Calculated properties

Q: What does LAK ΔSCF on r2SCAN geometries give for an O atom (neighbours Ga at 1.82 Å (which has 4 O), Ga at 1.89 Å (4 O), In at 2.18 Å (6 O); 3.84 Å from the defect) at an O vacancy holding one H (charge +1; as H on metal; the missing O was bonded to 1 In and 2 Ga; nearest metals Ga at 1.6 Å, In at 2.2 Å, Ga at 2.8 Å, In at 3.4 Å and Ga at 3.6 Å) in amorphous In-Ga oxide (In:Ga = 1:1) (remark: not checked against measurements; a learned potential made the glass; includes a lasting rearrangement of the glass; without the cell's charged background, about 0.2 eV higher per unit of positive charge)?
A: The O 1s core-level shift (CLS) from the mean O binding energy in the pristine film is -0.16 eV.

Task: estimate the LAK ΔSCF on r2SCAN geometries result for an O atom (neighbours Ga at 1.84 Å (which has 4 O), Zn at 1.87 Å (4 O), In at 2.12 Å (5 O); 3.0 Å from the defect) at interstitial H (charge -1; as H on metal; nearest metals In at 1.8 Å, In at 2.8 Å, Zn at 2.9 Å, Ga at 3.2 Å and In at 3.2 Å) in In-Ga-Zn oxide (amorphous, 10:1:1 metal atomic ratio) (remark: not checked against measurements; a learned potential made the glass; usually not the lowest form at this charge; includes a lasting rearrangement of the glass; without the cell's charged background, about 0.2 eV higher per unit of positive charge).
Answer: O 1s core-level shift (CLS) from the mean O binding energy in the pristine film -0.01 eV

Task: estimate the LAK ΔSCF on r2SCAN geometries result for an O atom (of a hydroxyl; neighbours In at 2.21 Å (which has 5 O), In at 2.39 Å (5 O), In at 2.41 Å (5 O); H at 0.968 Å; 0.97 Å from the defect) at interstitial H (charge -1; as a hydroxyl; nearest metals In at 2.6 Å, In at 2.7 Å, In at 2.7 Å, In at 2.7 Å and In at 2.7 Å) in In-Ga-Zn oxide (amorphous, 4:1:1 metal atomic ratio) (remark: a learned potential made the glass; the structure isn't a minimum in HSE06; it may ionize in a larger cell; metals trap two of the electrons, and in HSE06 such forms are almost never as stable as charge +1; without the cell's charged background, about 0.2 eV higher per unit of positive charge).
Answer: O 1s core-level shift (CLS) from the mean O binding energy in the pristine film 1.43 eV

Task: estimate the PBEsol ΔSCF on r2SCAN+rVV10 geometries result for an O atom (bonded to C) of intact adsorbed CoCp(CO)2 on fluorinated monoclinic HfO2(-111), with 18.3 F per nm² (coverage 0.76 per nm²) (remark: not checked against measurements; the surface is metastable, as it has a lower form; a bond of the surface opens).
Answer: core-level O 1s binding-energy shift (relative to O bonded to C in gaseous CoCp(CO)2) 0.32 eV

Q: What does PBEsol ΔSCF on HSE06 geometries give for an O atom (bonded to 4 Hf at 2.16 to 2.22 Å; 4.1 Å from the defect's centre; 3.5 Å into the amorphous HfO2 from the interface) at an O vacancy (charge 0; 1.0 Å into the amorphous HfO2 from the interface) in a stack of HfO₂ film on the Si(001) substrate (remark: atoms' shifts narrowly missed their lab check; one small model of the interface)?
A: The core-level shift (CLS) of O 1s from its mean binding energy inside the pristine (defect-free) amorphous HfO₂ is 0.45 eV, the O 1s initial-state shift with respect to the average binding energy in the interior of the amorphous HfO₂ without the defect is 0.54 eV and the final-state term in ΔEB(O 1s), taking the interior mean of the defect-free amorphous HfO₂ as zero is -0.09 eV.

Q: What does HSE06 ΔSCF on r2SCAN geometries give for an O atom (neighbours In at 2.06 Å (which has 4 O), In at 2.10 Å (5 O), In at 2.21 Å (6 O); 2.65 Å from the defect) at an O vacancy (charge +2; the missing O was bonded to 3 In; nearest metals In at 2.1 Å, In at 2.2 Å, In at 2.5 Å, In at 3.4 Å and In at 3.8 Å) in In₂O₃ with an amorphous structure (remark: not checked against measurements; a learned potential made the glass; without the cell's charged background, about 0.2 eV higher per unit of positive charge)?
A: The O 1s core-level shift (CLS) from the mean O binding energy in the pristine film is 0.30 eV.

Task: estimate the LAK ΔSCF on r2SCAN geometries result for an O atom (neighbours Zn at 2.09 Å (which has 4 O), In at 2.22 Å (5 O), In at 2.23 Å (5 O), In at 2.34 Å (7 O)) in amorphous In-Ga-Zn oxide (In:Ga:Zn = 2:1:2) (defect-free, quenched sample 5) (remark: not checked against measurements; a learned potential made the glass).
Answer: O 1s core-level shift (CLS) from the mean O binding energy in the pristine film 0.00 eV

Task: estimate the HSE06 ΔSCF on r2SCAN geometries result for an O atom (neighbours Ga at 1.81 Å (which has 4 O), Ga at 1.91 Å (5 O), In at 2.18 Å (7 O); 3.74 Å from the defect) at an O vacancy holding one H (charge -1; as H on metal; the missing O was bonded to 1 In and 2 Ga; nearest metals In at 1.7 Å, Ga at 1.9 Å, Ga at 2.4 Å, In at 3.2 Å and Ga at 3.4 Å) in non-crystalline In-Ga oxide of metal composition In:Ga = 2:1 (remark: not checked against measurements; a learned potential made the glass; it may ionize in a larger cell; metals trap two of the electrons, and in HSE06 such forms are almost never as stable as charge +1; without the cell's charged background, about 0.2 eV higher per unit of positive charge).
Answer: O 1s core-level shift (CLS) from the mean O binding energy in the pristine film 0.02 eV

Q: What does PBEsol ΔSCF on r2SCAN+rVV10 geometries give for an O atom (bonded to Si and Ti of the surface) of reacted SOCl2 (split into S (on Si and Ti), O (on Si and Ti) and 2 × Cl (on Ti)) on clean C54-TiSi₂(001) (coverage 0.64 per nm²) (remark: not checked against measurements; the thin slab distorts; the surface is metastable, as it has a lower form; other products may be lower)?
A: The O 1s binding energy shift relative to O bonded to S in gas-phase SOCl₂ (work function of the adsorbate-free surface added) is -5.39 eV.

Q: What does r2SCAN ΔSCF on HSE06 geometries give for an O atom (bonded to 3 Hf at 2.02 to 2.15 Å; 0.5 Å from the defect's centre; 2.3 Å into the amorphous HfO2 from the interface) at an O vacancy (charge +2; 1.9 Å into the amorphous HfO2 from the interface) in a stack of amorphous HfO2 on amorphous InGaZnO4 (remark: atoms' shifts narrowly missed their lab check; one small model of the interface; includes a wider rearrangement of the stack; atoms move off their sites; the defect has rebonded away from its first site)?
A: The change in the same atom's O 1s binding energy on introducing the defect is 1.09 eV.

Task: estimate the HSE06 ΔSCF result for an O atom (bonded to 2 Ga at 1.88 to 1.89 Å and 1 Zn at 1.94 Å; 3.2 Å from the defect's centre; 1.1 Å into the amorphous InGaZnO4 from the interface) at an O vacancy with added S (charge 0; 0.3 Å into the amorphous Al2O3 from the interface) in a stack of amorphous Al2O3 on amorphous InGaZnO4 (remark: atoms' shifts narrowly missed their lab check; one small model of the interface; includes a wider rearrangement of the stack).
Answer: core-level shift (CLS) of O 1s from its mean binding energy inside the pristine (defect-free) amorphous InGaZnO₄ -0.66 eV

Q: What does HSE06 ΔSCF on r2SCAN+rVV10 geometries give for a surface O atom (bonded to 2 La, and to Ta of the adsorbate; level with the adsorbate-free surface's top heavy atom) beside the adsorbed product of the step O-H* + O-Ta(NMe2)4* → (O)2Ta(NMe2)3* + HNMe2 (earlier: Ta(NMe2)5 binds at O-H and loses NMe2 as HNMe2) on hydroxylated hexagonal La2O3(0001), with 10.0 OH per nm² (coverage 0.83 per nm²) (remark: its lab check passed, but had no case like this; one of several forms of this termination; the surface is metastable, as it has a lower form; the substrate's O line converged slowly; the product may have lower forms; a little less sure, as it converged slowly)?
A: The O 1s binding energy shift relative to the substrate peak is 0.66 eV.